1. P4/nmm LaOBr(001) on P4/mmm TiAl(110): r²SCAN+rVV10 (remark: this method missed its lab check) bulk static εzz of the film material (z along the film normal) 11.1, bulk electronic dielectric constant of the film material normal to the interface 4.27
2. film of Zr3GeO8(001) on bcc W(100): r²SCAN+rVV10 (remark: this method missed its lab check) bulk static εzz of the film material (z along the film normal) 15.7, bulk electronic dielectric constant of the film material normal to the interface 4.56
3. film of LaOBr(001) on Mo(100): r²SCAN+rVV10 (remark: this method missed its lab check) bulk static εzz of the film material (z along the film normal) 11.1, bulk electronic dielectric constant of the film material normal to the interface 4.27
4. film of cubic La2O3(110) on Pd(110): r²SCAN+rVV10 (remark: this method missed its lab check) bulk static εzz of the film material (z along the film normal) 16.6, bulk electronic dielectric constant of the film material normal to the interface 4.03
5. film of LaLuO3(001) on RuAl(110): r²SCAN+rVV10 (remark: this method missed its lab check) bulk static εzz of the film material (z along the film normal) 27.9, bulk electronic dielectric constant of the film material normal to the interface 4.51
6. film of hexagonal Si3N4(0001) on Mo(111): r²SCAN+rVV10 (remark: this method missed its lab check) bulk static εzz of the film material (z along the film normal) 7.77, bulk electronic dielectric constant of the film material normal to the interface 4.09
7. film of monoclinic ZrO2(110) on TiN(100): r²SCAN+rVV10 (remark: this method missed its lab check) bulk static εzz of the film material (z along the film normal) 21.6, bulk electronic dielectric constant of the film material normal to the interface 5.01
8. film of LaOBr(001) on RuO2(100): r²SCAN+rVV10 (remark: this method missed its lab check) bulk static εzz of the film material (z along the film normal) 11.1, bulk electronic dielectric constant of the film material normal to the interface 4.27